Crystal  Symmetry  Functional  Result
La₄Bi₂TeSe  P2/m  r2SCAN+rVV10  average QTAIM charge of La 1.54 e; average QTAIM charge of Bi -1.61 e; average QTAIM charge of Te -1.44 e; average QTAIM charge of Se -1.49 e
Tl₂MnCl₄  P2₁/m  r2SCAN+U+rVV10  average QTAIM charge of Tl 0.77 e; average QTAIM charge of Mn 1.37 e; average QTAIM charge of Cl -0.73 e
Na2AgHgF8  P-1  r²SCAN  average QTAIM charge of Na 0.92 e; average QTAIM charge of Ag 1.54 e; average QTAIM charge of Hg 1.61 e; average QTAIM charge of F -0.62 e
KCuZrTe₃  P2₁/m  r2SCAN+rVV10  average QTAIM charge of K 0.80 e; average QTAIM charge of Cu 0.16 e; average QTAIM charge of Zr 1.81 e; average QTAIM charge of Te -0.92 e
Y2PdTe  R3m  r2SCAN+rVV10  average QTAIM charge of Y 1.70 e; average QTAIM charge of Pd -2.03 e; average QTAIM charge of Te -1.38 e
BaRhZnIn  R3m  r²SCAN  average QTAIM charge of Ba 1.20 e; average QTAIM charge of Rh -1.09 e; average QTAIM charge of Zn -0.01 e; average QTAIM charge of In -0.11 e
Nb₄ZnC₂Sb  P6̄m2  r²SCAN  average QTAIM charge of Nb 1.31 e; average QTAIM charge of Zn -0.67 e; average QTAIM charge of C -1.89 e; average QTAIM charge of Sb -0.79 e
Cs₂Pd₃USe₆  Fmmm  r2SCAN+rVV10  average QTAIM charge of Cs 0.81 e; average QTAIM charge of Pd 0.11 e; average QTAIM charge of U 1.95 e; average QTAIM charge of Se -0.65 e
OsICl₆  C2/m  r2SCAN+rVV10  average QTAIM charge of Os 1.67 e; average QTAIM charge of I 0.47 e; average QTAIM charge of Cl -0.36 e
MgRhIn  P42/mmc  r²SCAN  average QTAIM charge of Mg 1.54 e; average QTAIM charge of Rh -1.59 e; average QTAIM charge of In 0.05 e
InCr₂V₂Te₈  Imm2  r2SCAN+rVV10  average QTAIM charge of In 0.77 e; average QTAIM charge of Cr 0.99 e; average QTAIM charge of V 1.16 e; average QTAIM charge of Te -0.63 e
Cs2GeSe4  C2/m  r2SCAN+rVV10  average QTAIM charge of Cs 0.81 e; average QTAIM charge of Ge 1.02 e; average QTAIM charge of Se -0.66 e
BaO  P63/mmc  r2SCAN+rVV10  average QTAIM charge of Ba 1.47 e; average QTAIM charge of O -1.47 e
Fe₂Ni₈Cu  C2/m  r²SCAN  average QTAIM charge of Fe 0.50 e; average QTAIM charge of Ni -0.11 e; average QTAIM charge of Cu -0.10 e
NiCuSn₄  P4/mmm  r²SCAN  average QTAIM charge of Ni -0.45 e; average QTAIM charge of Cu -0.32 e; average QTAIM charge of Sn 0.19 e
Rb2Al2SnSi  P4mm  r²SCAN  average QTAIM charge of Rb 0.69 e; average QTAIM charge of Al 1.28 e; average QTAIM charge of Sn -1.73 e; average QTAIM charge of Si -2.21 e
Mn₃Al₄Cr₂O₁₂  C2/m  r2SCAN+U  average QTAIM charge of Mn 1.49 e; average QTAIM charge of Al 2.58 e; average QTAIM charge of Cr 1.84 e; average QTAIM charge of O -1.54 e
ScHfCo₄  F4̄3m  r²SCAN  average QTAIM charge of Sc 1.48 e; average QTAIM charge of Hf 1.39 e; average QTAIM charge of Co -0.72 e
Y₄MnOS₆  P6₃mc  r²SCAN  average QTAIM charge of Y 2.07 e; average QTAIM charge of Mn 1.20 e; average QTAIM charge of O -1.45 e; average QTAIM charge of S -1.34 e
SrAgAu₂In  I4̄m2  r²SCAN  average QTAIM charge of Sr 1.47 e; average QTAIM charge of Ag -0.12 e; average QTAIM charge of Au -0.91 e; average QTAIM charge of In 0.48 e
Y₃PtAl₃Si₂  P6̄2m  r²SCAN  average QTAIM charge of Y 1.57 e; average QTAIM charge of Pt -3.85 e; average QTAIM charge of Al 1.30 e; average QTAIM charge of Si -2.39 e
Ba₃Pt₂Ag₄  C2/m  r²SCAN  average QTAIM charge of Ba 1.32 e; average QTAIM charge of Pt -1.14 e; average QTAIM charge of Ag -0.42 e
SrCu2P2  P4/nmm  r²SCAN  average QTAIM charge of Sr 1.41 e; average QTAIM charge of Cu 0.16 e; average QTAIM charge of P -0.86 e
BaDy2MnO5  Pnma  r2SCAN+U  average QTAIM charge of Ba 1.53 e; average QTAIM charge of Dy 2.14 e; average QTAIM charge of Mn 1.40 e; average QTAIM charge of O -1.44 e
C₂₂H₃₄O₄  P1̄  r2SCAN+rVV10  average QTAIM charge of C 0.13 e; average QTAIM charge of H 0.05 e; average QTAIM charge of O -1.13 e
BiGaO₃  R3̄  r2SCAN+rVV10  average QTAIM charge of Bi 1.79 e; average QTAIM charge of Ga 2.03 e; average QTAIM charge of O -1.27 e
TbNiZn  P6̄2m  r²SCAN  average QTAIM charge of Tb 1.41 e; average QTAIM charge of Ni -1.05 e; average QTAIM charge of Zn -0.35 e
Y₂Co₅Ni₁₂  R3̄m  r²SCAN  average QTAIM charge of Y 1.75 e; average QTAIM charge of Co 0.03 e; average QTAIM charge of Ni -0.30 e
CdZn₄Se₅  R3m  r²SCAN  average QTAIM charge of Cd 0.79 e; average QTAIM charge of Zn 0.84 e; average QTAIM charge of Se -0.83 e
Ti₄NiGe₃  I4/mcm  r²SCAN  average QTAIM charge of Ti 1.14 e; average QTAIM charge of Ni -0.29 e; average QTAIM charge of Ge -1.43 e
YSc₂MgPt₂  P3̄m1  r²SCAN  average QTAIM charge of Y 1.62 e; average QTAIM charge of Sc 1.49 e; average QTAIM charge of Mg 1.39 e; average QTAIM charge of Pt -3.00 e
Ho₂Ni₂In  P4/mbm  r²SCAN  average QTAIM charge of Ho 1.43 e; average QTAIM charge of Ni -1.10 e; average QTAIM charge of In -0.67 e